DFT results

We ran ωB97X-D3(BJ) on gaseous AlCl⁻ (doublet, anion of: aluminium monochloride) (remark: more diffuse functions might bind the anion more) and found that its Hirshfeld charge on Al is -0.56 e, its Hirshfeld charge on Cl is -0.44 e, its Hirshfeld spin on Al is 0.93 and its Hirshfeld spin on Cl is 0.07. When HfCl4 adsorbed on a full inhibitor layer of (dimethylamino)trimethylsilane (bound by SiMe3(NMe2) + H* → SiC3H9* + C2H7N; 3.0 per nm²) on hydroxylated m-ZrO₂(1̄11) with 4.5 bridging OH/nm² (at a gas pressure of 10 Pa, in a 1.33 nm² simulation cell) is calculated with transition-state theory on rev-vdW-DF2//r²SCAN+rVV10 (remark: not checked against measurements; with estimated vibrations), the log10(equilibrium coverage) of the molecularly adsorbed species at 250 °C, as a fraction of sites and with reactions neglected is -10.6. We ran ωB97M-V/SMD//B3LYP-D4 on the aqueous oxidation of the Si-Si bond of SiH3-SiH3 (a cluster model of silicon) by H2O2 (3 further explicit waters, etchant at 1 mol/L, multistep oxidation) (remark: this method missed its lab check) and found that its Gibbs free energy barrier at 25 °C (largest rise from the reactants or any preceding minimum) is 137.9 kJ/mol, its log₁₀(k_TST/s⁻¹) per bond (25 °C, [etchant] = 1 M) is -11.4 and its log10 of the bimolecular Eyring rate constant per bond (L mol⁻¹ s⁻¹, 25 °C, dilute limit) is -11.4. When a scandium atom occupying a gallium lattice site (Sc_Ga) in CuAu-I GaAlAs₂ (ordered structure, atoms exchanged with the bulk elements) is calculated with r²SCAN with HSE06 band edges (remark: not checked against measurements), the midgap formation energy is -0.79 eV and the energetically most favorable charge state, Fermi level halfway between VBM and CBM is 0.00 e. We ran r²SCAN + Boltzmann transport on CsCl-type NiAl(110) + 7.5 C/nm² (random deposition, annealed) (mean value from 2 model surfaces, 93 Å² per periodic surface cell) (remark: this method missed its lab check on pure metals) and found that its complement of the specularity parameter, 1 - p (0 for specular scattering) is 1.065, its (ρ_film − ρ0)·t/2 for a thick film with two identical surfaces, averaged over current directions is 14.75 μΩ cm nm, its excess resistivity × film thickness per surface, thick-film limit, for current flow along [001] is 10.02 μΩ cm nm and its excess resistivity × film thickness per surface, thick-film limit, for current flow along [11̄0] is 19.50 μΩ cm nm. When gaseous BH (name: boron monohydride) is calculated with binary-encounter-Bethe (BEB) theory on Hartree-Fock orbitals with an ωB97M-V threshold (remark: not checked against measurements), the total ionisation cross section σ_ion for 70 eV electrons is 2.84 Å², the total ionisation cross section σ_ion for 100 eV electrons is 2.62 Å², the total ionisation cross section σ_ion for 200 eV electrons is 1.93 Å², the total ionisation cross section σ_ion for 500 eV electrons is 1.07 Å² and the total ionisation cross section σ_ion for 1000 eV electrons is 0.636 Å². We ran transition-state theory on HSE06-D3(BJ)//r²SCAN+rVV10 on the reaction Ru(tmm)(CO)3 → Ru(tmm)(CO)2* + CO (Ru(tmm)(CO)3 = tricarbonyl(trimethylenemethane)ruthenium) at a full inhibitor layer of pyridine (bound by pyridine + H* → C5H6N*; 1.4 per nm²), less one molecule per cell, on OH-terminated amorphous TiO₂ (4.1 OH nm⁻²) (at a gas pressure of 10 Pa, in a 1.46 nm² simulation cell) (remark: not checked against measurements; an unconfirmed saddle; one patch of a glass that a learned potential made; with estimated vibrations) and found that its log10 of the net turnover frequency in s⁻¹ at 150 °C, neglecting competing reactions is -13.9, its log10 of the net turnover frequency in s⁻¹ at 250 °C, neglecting competing reactions is -11.4 and its log10 of the net turnover frequency in s⁻¹ at 350 °C, neglecting competing reactions is -9.7. When the aqueous oxidation of the Si-H bond of Si(GeH3)3-H (a cluster model of SiGe) by peracetic acid (3 further explicit waters, etchant at 1 mol/L, one-step oxidation) is calculated with r²SCAN-D4/SMD//B3LYP-D4 (remark: this method missed its lab check), the free energy of the pre-reaction complex with respect to the isolated reactants at 25 °C is 21.3 kJ/mol, the Gibbs energy of the transition state relative to the separated reactants (Si-O forms, H-O forms, Si-H breaks, O-O breaks and H transfer, 25 °C) is 74.6 kJ/mol and the Gibbs free energy change from the separated reactants to the product complex at 25 °C is -377.7 kJ/mol.